First-principles data

Task: estimate the GGA-PBE result for moissanite-6H (silicon carbide) (P63mc before relaxation) (remark: doubtful: it includes the strain energy of another functional's geometry).
Answer: ΔE (vs. R3m phase) -644.1 meV per atom